{"formula": "LaRhNiGa2", "sg": "P4/nmm, No. 129", "case": "(100) slab, d_slab = 6.4 Å", "xc": "r2SCAN+rVV10", "remark": "doubtful", "near-Fermi-level density of states (DOS, window half-width ≈ 0.2 eV) [states/eV per atom]": 0.680}